First-principles data

WCl5 adsorbed on bare Ni(111), coverage 1.20 per nm², intact by rev-vdW-DF2 → length of the shortest adsorbate-to-surface W-Ni bond 2.35 Å